crystal	case	theory	remark	initial-state In 1s core-level binding energy shift relative to the In average in the defect-free film [eV]	ΔEB(In 1s, initial state) with respect to the same site in the defect-free cell [eV]
amorphous form of InGaZnO₄	In atom (bonded to 6 O; to 5 O without the defect; 3.80 Å from the defect) at interstitial H (charge -1; as H on metal; nearest metals Ga at 1.6 Å, Zn at 1.8 Å, Zn at 2.9 Å, Ga at 3.1 Å and Zn at 3.5 Å)	DFT (r2SCAN)	not checked against measurements; a learned potential made the glass; usually not the lowest form at this charge; includes a lasting rearrangement of the glass; without the cell's charged background, about 0.2 eV higher per unit of positive charge; with the core hole its sign may differ	-0.23	-0.22